Q: What does G₀W₀@r²SCAN give for gamma-FeO(OH) (Cmc21)?
A: The G0W0/r2SCAN lowest spin-allowed direct bandgap is 2.77 eV, the CBM exchange splitting ΔEex (G₀W₀/r²SCAN) is 0.00 eV, the r2SCAN+G0W0 band gap is 2.77 eV and the valence band edge spin splitting (G0W0 on r2SCAN) is 0.00 eV.